Simulation summary

Within r²SCAN, Al2 As3 Bi1 Ga2 in Fmm2 (remark: doubtful) is found to have an electron effective mass of 0.06 mₑ.